Computed values

With G0W0 from r²SCAN (with r²SCAN's spin-orbit coupling added), we obtain for monoclinic YWN3 [C2/c, #15] a calculated E_g^dir (G0W0+SOC) of 3.61 eV and a calculated energy of the minimum direct gap above E_g in G₀W₀ with SO coupling of 0.15 eV. Calculations on monoclinic Nb12WO33 with G0W0 from r²SCAN (with r²SCAN's spin-orbit coupling added) yield a calculated E_g^dir (G0W0+SOC) of 3.79 eV and a calculated energy of the minimum direct gap above E_g in G₀W₀ with SO coupling of 0.18 eV. Calculations on rhombohedral B2CS [R3m, #160] with G0W0 from r²SCAN yield a calculated E_g^dir (G0W0+SOC) of 5.05 eV and a calculated energy of the minimum direct gap above E_g in G₀W₀ with SO coupling of 2.17 eV. With G0W0 from r²SCAN (with r²SCAN's spin-orbit coupling added), we obtain for monoclinic HgC3NH10I3 [P2_1/c, #14] a calculated E_g^dir (G0W0+SOC) of 3.85 eV and a calculated energy of the minimum direct gap above E_g in G₀W₀ with SO coupling of 0.00 eV. Calculations on SbPO4 [P21/m] with G0W0 from r²SCAN (with r²SCAN's spin-orbit coupling added) yield a calculated E_g^dir (G0W0+SOC) of 6.61 eV and a calculated energy of the minimum direct gap above E_g in G₀W₀ with SO coupling of 0.35 eV. Calculations on cubic GeAs4Se8 [F-43m, #216] with G0W0 from r²SCAN (with r²SCAN's spin-orbit coupling added) yield a calculated E_g^dir (G0W0+SOC) of 1.40 eV and a calculated energy of the minimum direct gap above E_g in G₀W₀ with SO coupling of 0.49 eV. With G0W0 from r²SCAN (with r²SCAN's spin-orbit coupling added), we obtain for GeSb4Se7 [P-3m1] a calculated E_g^dir (G0W0+SOC) of 0.34 eV and a calculated energy of the minimum direct gap above E_g in G₀W₀ with SO coupling of 0.00 eV. With G0W0 from r²SCAN (with r²SCAN's spin-orbit coupling added), we obtain for CsLi2P [Pmmn] a calculated E_g^dir (G0W0+SOC) of 2.06 eV and a calculated energy of the minimum direct gap above E_g in G₀W₀ with SO coupling of 0.00 eV.